Calculated properties

At the r2SCAN+rVV10 level, WCl5 adsorbed at the bare (10-10) facet of GaN (non-dissociative adsorption, θ = 1.01 nm⁻²) (remark: at best metastable, as a reacted form is lower in r2SCAN+rVV10) shows a shortest bond from adsorbate Cl to surface Ga of 2.26 Å, a shortest bond from adsorbate W to surface N of 2.07 Å and a largest change in W-Cl bond length on adsorption of 0.386 Å.